[HSE06] kesterite-type Cu2ZnSnS4, point defect Sc_{Sn}, site fraction 1/4 (remark: doubtful: it includes the strain energy of another functional's geometry): energy of substitution = -2.44 eV
[HSE06] monoclinic ordered In0.125Ga0.25Al0.625As in Cm, point defect B_{Al} (site 1 of 5), site fraction 1/10 (remark: doubtful: it includes the strain energy of another functional's geometry): energy of substitution = 2.42 eV
[PBEsol] ScTl2BiS4 in P2/m, Pb substituting for Bi, 1 in 4: energy of substitution = 0.38 eV
[PET-OMat-S (machine-learned potential)] tetragonal ordered Ge0.375Si0.625 in P-4m2, point defect Sn_{Si} (next to 2 Ge and 2 Si), site fraction 1/20: energy of substitution = 0.43 eV
[MACE-MPA-0 (machine-learned potential)] trigonal TaMo3Se7Te in P3m1, point defect Br_{Te}, site fraction 1/4 (remark: doubtful: it includes the strain energy of another functional's geometry): energy of substitution = 0.15 eV
[optB88-vdW] tetragonal Nb6VPd in I4/mmm, point defect Pt_{Pd}, site fraction 1/4 (remark: doubtful: it includes the strain energy of another functional's geometry): energy of substitution = -0.97 eV
[HSE06] trigonal Sc3In2AlN6 in P-3m1, point defect O_{N} (site 3 of 3), site fraction 1/18 (remark: doubtful: it includes the strain energy of another functional's geometry): energy of substitution = -1.53 eV
[PBEsol] tetragonal CdIn2O4 in I4_1/amd, point defect Ni_{Cd}, site fraction 1/4 (remark: doubtful: the run may have ended in a false, metastable or unconverged electronic or spin state): energy of substitution = 2.27 eV